Formula & Functional & Remark & E$_{th}$ (thermochemical, 0 K) [eV] \\
\hline
electron-induced heterolytic cleavage of gas-phase VBr into the V cation and the Br anion & r2SCAN-D4//ωB97X-D3(BJ) & not checked against measurements & 7.40 \\
gas-phase ion-pair formation e⁻ + ZnEt(NHMe) → Zn(NHMe)⁻ + C2H5⁺ + e⁻ & r2SCAN-D4//ωB97X-D3(BJ) & not checked against measurements & 9.83 \\
the gas-phase dissociative electron attachment e⁻ + InMe2(CH2Ph) → InMe2 + CH2Ph⁻ & ωB97M-V//ωB97X-D3(BJ) & not checked against measurements & 1.40 \\
polar dissociation of an isolated ScH$_{2}$(NH$_{2}$) molecule by electron impact to isomerized ScH(NH$_{2}$)⁺ and H⁻ & CCSD(T)//ωB97X-D3(BJ) & not checked against measurements; a ground state's spin is unsure & 9.02 \\